According to RPBE//r2SCAN+rVV10, the etch step (*N)2(*NH)Si(NH2) + HF(g) → (*N)2SiF(NH2)···*NH2 (HF adding across the Si-N back bond (to *NH), with a neighbouring group of the surface as the proton's relay) on amorphous Si3N4 slab bearing 4.3 NH2 and 4.3 NH per square nanometer of surface (the Si initially bonded to N (1.71, 1.71, 1.81, 1.85 Å), simulation cell of 1.16 nm²) (remark: r2SCAN+rVV10 missed its lab check on barriers; a higher saddle may lie on the way; its edge-sharing tetrahedra may be unusually reactive; one patch of a glass that a learned potential made; one site of one small amorphous model; the saddle covers only a later part of the step; the surface is metastable, as it has a lower form) has an activation energy from the adsorbed state of 1.60 eV.
According to HSE06-D3(BJ)//r2SCAN+rVV10, the etch step (*Ge)SiHF2 + HF(g) + H2O(g) → *GeH + H2O(g) + SiHF3(g) (HF breaking the last Si-Ge back bond, with H2O as the proton's relay) on Ge(111) surface with each topmost Ge atom bonded to one H atom (simulation cell of 1.25 nm²) (remark: r2SCAN+rVV10 missed its lab check on barriers; a lower path may exist; other bonds change too) has an activation energy from the adsorbed state of 1.13 eV, an E_TS (relative to separated reactants) of 0.43 eV and an E(TS) − E(adsorbed products) of 1.85 eV.